Calculations on LiBiO2 [P4mm] with DFT (r2SCAN) yield an electron effective mass of 0.50 m_0.